With vdW-DF2, we obtain for Pt2Pd3Li [P4/mmm, no. 123] a theoretical E_gap of 0.00 eV. With DSH, we obtain for CaTi2O5 [Pmmn, no. 59] a theoretical E_gap of 6.46 eV. Calculations on CdBe3Te4 [R3m, no. 160] with DFT-HSE06 yield a theoretical E_gap of 2.00 eV. With HSEsol+SOC, we obtain for Zn2Ge2Bi3As [C2, no. 5] (on the lattice of Zn2Sn2Bi3As) a theoretical E_gap of 0.00 eV. With MS1, we obtain for Pt2CuIn [P4/mmm, no. 123] a theoretical E_gap of 0.00 eV. Calculations on BiNbO4 [Cmc21] with AM05 yield a theoretical E_gap of 2.22 eV. As measured, BiNbO4 (phase not stated) has a band gap of 2.6 eV. Calculations on GdVO4 [P4/nbm, no. 125] with TASK yield a theoretical E_gap of 2.89 eV. Calculations on GdPd2In [Fm-3m, no. 225] (-1% biaxial strain in the (001) plane) with DFT-PBEsol yield a theoretical E_gap of 0.00 eV.